Calculated properties

Ge1 Pd2 [I4/mmm] | PET-OMat-S (machine-learned potential) | energy relative to the P-62m structure: 80.96 meV/atom
O4 P1 V1 [I4$_{1}$/amd] | PBEsol | net magnetic moment: 0.3 μB/atom
As1 Te1 Y1 [P4/nmm], at 3 GPa | PET-OMat-S (machine-learned potential) | volume: 24 Å³/atom
Hf4RhAu [P4/mmm] | PBEsol | lowest optical phonon at the zone centre (negative if imaginary): 59.64 cm⁻¹ | resistivity from phonons at 300 K (in the basal plane): 21.34 μΩ cm | resistivity from phonons at 300 K (along c): 46.18 μΩ cm | electron-phonon coupling constant λ: 0.339 | electrons' mean free path at 300 K: 6.909 nm
Ta3Ge4Si2 [C222] | PET-MAD-S 1.6 (machine-learned potential) | formation energy: -0.3 eV/atom
hexagonal WSi2 [P6222] | PET-MAD-S 1.6+D3(BJ) (machine-learned potential) | lowest optical phonon at the zone centre (negative if imaginary): 156.4 cm⁻¹
Cd2 Fe3 Si1 [R-3m], +2.4% biaxial strain in the (0001) plane | LDA | volume: 14 Å³/atom
4H-elemental silver [P6$_{3}$/mmc], -1% biaxial strain in the (0001) plane | LDA | density of states within about 0.2 eV of the Fermi level: 0.266 states/eV per atom | mean Fermi velocity: 13.72 10⁵ m/s | mean in-plane stress, positive in tension: -2.121 GPa